Computed values

LDA run on PbFCl [P6_3/mmc] (remark: doubtful: it includes the strain energy of another functional's geometry) finished: formation energy per atom = -2.02 eV atom⁻¹; vs expt.: PbFCl (P4/nmm): formation enthalpy = -534.7 kJ/mol (298 K)
AM05 run on ScTi3N4 (scandium titanium nitride) [R-3m] (remark: doubtful: it includes the strain energy of another functional's geometry) finished: formation energy per atom = -2.15 eV atom⁻¹
PBE run on ordered Al0.5In0.5B2N3 [Cm] finished: formation energy per atom = -0.84 eV atom⁻¹
PBE run on Cs2MnHgF6 (cesium manganese mercury fluoride) [Fm-3m] finished: formation energy per atom = -2.38 eV atom⁻¹
r2SCAN+D3(BJ) run on InGaSSe [R3m], sheet, 1 layer finished: formation energy per atom = -0.65 eV atom⁻¹
WC run on Fe6SnGe2Si3 [P3m1] (remark: doubtful: it includes the strain energy of another functional's geometry) finished: formation energy per atom = -0.26 eV atom⁻¹
PBE+D3(BJ) run on Pt2Se3Te [P3m1] finished: formation energy per atom = -0.37 eV atom⁻¹
PBEsol run on Ba2Sr3Ta2Nb2O15 [P3m1] finished: formation energy per atom = -3.07 eV atom⁻¹
r2SCAN+D3(BJ)-ATM run on elpasolite (K2NaAlF6) finished: formation energy per atom = -3.50 eV atom⁻¹
PBE run on Si2CGe [Pmc2_1] finished: formation energy per atom = 0.19 eV atom⁻¹
PBEsol run on MnP-type NiSi [Pnma] (remark: doubtful: it includes the strain energy of another functional's geometry) finished: formation energy per atom = -0.58 eV atom⁻¹; vs expt.: formation enthalpy = -20.6 kcal/mol (298 K)
r2SCAN run on orthorhombic GeS [Pnma] (remark: doubtful: it includes the strain energy of another functional's geometry) finished: formation energy per atom = -0.27 eV atom⁻¹; vs expt.: formation enthalpy = -69 kJ/mol (298 K)
r2SCAN run on ordered Ge2.5Si1.5C [Cm] finished: formation energy per atom = 0.35 eV atom⁻¹
PET-OMat-S (machine-learned potential) run on ordered Al0.75In0.25P0.5As0.25Sb0.25 [Pmm2] finished: formation energy per atom = -0.36 eV atom⁻¹
PBEsol run on intermetallic LuNiZnIn [F-43m] finished: formation energy per atom = -0.37 eV atom⁻¹
PET-OMAD-S (machine-learned potential) run on ordered Cd0.6Zn0.4S0.6Te0.2Se0.2 [P1] finished: formation energy per atom = -0.60 eV atom⁻¹
optB88-vdW run on SrHfRu4Si4 (strontium hafnium ruthenium silicide) [C2/m] (remark: doubtful: it includes the strain energy of another functional's geometry) finished: formation energy per atom = -0.58 eV atom⁻¹
vdW-DF-cx run on HfZr2N3 (hafnium zirconium nitride) [P-3m1] (remark: doubtful: it includes the strain energy of another functional's geometry) finished: formation energy per atom = -2.19 eV atom⁻¹
PET-OMAD-S (machine-learned potential) run on HfTa2C3 (hafnium tantalum carbide) [I4/mmm] finished: formation energy per atom = -0.82 eV atom⁻¹
PET-OMAD-S (machine-learned potential) run on ordered Si1.5Ge0.5C [I-4m2] finished: formation energy per atom = 0.11 eV atom⁻¹
PBE run on AlIn3O6 [R3] finished: formation energy per atom = -1.88 eV atom⁻¹
r2SCAN run on K2AlF5 (potassium aluminum fluoride) [P4/mmm] (remark: doubtful: it includes the strain energy of another functional's geometry) finished: formation energy per atom = -3.50 eV atom⁻¹
PBEsol run on beta-AlGaO3 [C2/m] (remark: doubtful: it includes the strain energy of another functional's geometry) finished: formation energy per atom = -2.44 eV atom⁻¹
PBEsol run on ordered InP0.25As0.75 [Pmm2] finished: formation energy per atom = -0.19 eV atom⁻¹